{"formula": "polar orthorhombic (Pca21) Hf0.5Zr0.5O2 with Ce on 6.25% of the cation sites", "case": "(001) film at +3% biaxial strain, one quasi-random Hf15Zr15Ce2O64 cell, uniform polarization reversal with the polar and spacer layers swapping roles", "xc": "r²SCAN+rVV10", "mean travel of the anions relative to the cations [Å]": 0.472, "effective charge of an anion over its travel [e]": -1.80}
{"formula": "wurtzite GaN with Ca on 8.33% of the cation sites and Zr on 8.33% of the cation sites", "case": "(0001) film at -2% biaxial strain, one quasi-random Ga40Ca4Zr4N48 cell, uniform polarization reversal through the layered hexagonal structure", "xc": "r²SCAN+rVV10", "mean travel of the anions relative to the cations [Å]": 1.328, "effective charge of an anion over its travel [e]": -2.92}
{"formula": "polar o-Hf0.5Zr0.5O2 co-doped on the cation sublattice with Ba (3.12%) and W (3.12%)", "case": "no applied stress, Hf15Zr15BaWO64 quasirandom supercell (one configuration), homogeneous reversal via polar-spacer layer interchange", "xc": "r²SCAN+rVV10", "mean travel of the anions relative to the cations [Å]": 0.570, "effective charge of an anion over its travel [e]": -1.95}
{"formula": "cerium-doped HfO2 in the polar Pca2_1 phase, Ce on 12.5% of cation sites", "case": "Hf28Ce4O64 SQS (one configuration), (001) film strained biaxially by +2%, collective polarization reversal, anions crossing the cation planes, Pbcm-mediated", "xc": "r²SCAN+rVV10", "mean travel of the anions relative to the cations [Å]": 0.764, "effective charge of an anion over its travel [e]": -2.11}
{"formula": "polar orthorhombic (Pca21) HfO2 with Y on 12.5% of the cation sites and compensating vacancies on 3.12% of the O sites, with the dopants filling adjacent cation planes in turn, normal to the polar phase's c axis", "case": "stress-free, Hf28Y4O62 cell, uniform polarization reversal with the polar and spacer layers swapping roles", "xc": "r²SCAN+rVV10", "remark": "a more distorted form of the stress-free polar phase is lower", "mean travel of the anions relative to the cations [Å]": 0.486, "effective charge of an anion over its travel [e]": -1.93}
{"formula": "Mg-doped polar orthorhombic Hf0.5Zr0.5O2 (Pca2₁) with Mg on 6.25% of cation sites and charge-compensating vacancies on 3.12% of O sites", "case": "Hf15Zr15Mg2O62 SQS (one configuration), (111) film strained biaxially by 0%, collective polarization reversal, anions crossing the cation planes, Pbcm-mediated", "xc": "r²SCAN+rVV10", "mean travel of the anions relative to the cations [Å]": 0.748, "effective charge of an anion over its travel [e]": -2.00}
{"formula": "In-doped polar orthorhombic ZrO2 (Pca2₁) with In on 6.25% of cation sites and charge-compensating vacancies on 1.56% of O sites", "case": "(111) film, 0% biaxial strain, Zr30In2O63 SQS cell, homogeneous polarization switching with polar and spacer layers interchanged", "xc": "r²SCAN+rVV10", "mean travel of the anions relative to the cations [Å]": 0.545, "effective charge of an anion over its travel [e]": -1.96}
{"formula": "wurtzite GaN with Zn on 12.5% of the cation sites and Sn on 12.5% of the cation sites", "case": "stress-free, one quasi-random Ga36Zn6Sn6N48 cell, uniform polarization reversal through the layered hexagonal structure", "xc": "r²SCAN+rVV10", "mean travel of the anions relative to the cations [Å]": 1.284, "effective charge of an anion over its travel [e]": -2.98}
{"formula": "Ho-doped polar orthorhombic HfO2 (Pca2₁) with Ho on 6.25% of cation sites and charge-compensating vacancies on 1.56% of O sites", "case": "no applied stress, Hf30Ho2O63 quasirandom supercell (one configuration), homogeneous reversal via polar-spacer layer interchange", "xc": "r²SCAN+rVV10", "mean travel of the anions relative to the cations [Å]": 0.542, "effective charge of an anion over its travel [e]": -1.94}
{"formula": "polar o-HfO2 co-doped on the cation sublattice with Ca (3.12%) and W (3.12%)", "case": "zero stress, one Hf30CaWO64 SQS supercell, coherent switching path through the t-phase", "xc": "r²SCAN+rVV10", "mean travel of the anions relative to the cations [Å]": 0.569, "effective charge of an anion over its travel [e]": -1.95}
{"formula": "wurtzite ZnO with Na on 4.17% of the cation sites and compensating vacancies on 2.08% of the O sites", "case": "cell relaxed to zero stress, single Zn46Na2O47 SQS, all units switched together via the layered hexagonal phase", "xc": "r²SCAN+rVV10", "mean travel of the anions relative to the cations [Å]": 1.231, "effective charge of an anion over its travel [e]": -2.00}
{"formula": "cerium-doped HfO2 in the polar Pca2_1 phase, Ce on 6.25% of cation sites", "case": "(001)-oriented film at +1% epitaxial strain, biaxial, one Hf30Ce2O64 special quasirandom structure, uniform switching through the t-phase", "xc": "r²SCAN+rVV10", "remark": "the tetragonal structure is distorted", "mean travel of the anions relative to the cations [Å]": 0.542, "effective charge of an anion over its travel [e]": -1.90}
{"formula": "titanium-doped Hf0.75Zr0.25O2 in the polar Pca2_1 phase, Ti on 6.25% of cation sites", "case": "stress-free, single Hf23Zr7Ti2O64 special quasirandom structure, collective polarization reversal through the Pbcm intermediate with oxygen crossing the cation planes", "xc": "r²SCAN+rVV10", "mean travel of the anions relative to the cations [Å]": 0.692, "effective charge of an anion over its travel [e]": -2.04}
{"formula": "AlN (wurtzite), Be content 12.5% and Hf content 12.5% of cation sites", "case": "cell relaxed to zero stress, single Al36Be6Hf6N48 SQS, all units switched together via the layered hexagonal phase", "xc": "r²SCAN+rVV10", "mean travel of the anions relative to the cations [Å]": 1.087, "effective charge of an anion over its travel [e]": -2.95}
{"formula": "polar orthorhombic (Pca21) HfO2 with Y on 12.5% of the cation sites and W on 6.25% of the cation sites", "case": "stress-free, one quasi-random Hf26Y4W2O64 cell, uniform polarization reversal with the polar and spacer layers swapping roles", "xc": "r²SCAN+rVV10", "mean travel of the anions relative to the cations [Å]": 0.530, "effective charge of an anion over its travel [e]": -1.94}
{"formula": "ZrO2 (polar orthorhombic, No. 29) doped with Sc on 6.25% of cation sites and Cl on 3.12% of anion sites", "case": "zero stress, one Zr30Sc2O62Cl2 SQS supercell, coherent switching path through the t-phase", "xc": "r²SCAN+rVV10", "mean travel of the anions relative to the cations [Å]": 0.588, "effective charge of an anion over its travel [e]": -1.87}